{"compound": "orthorhombic SnVO₄(100) slab", "space_group": "Cmmm, No. 65", "system": "13.0 Å thick", "method": "PW91", "remark": "doubtful: it includes the strain energy of another functional's geometry", "surface energy per unit area [J/m2]": 0.77}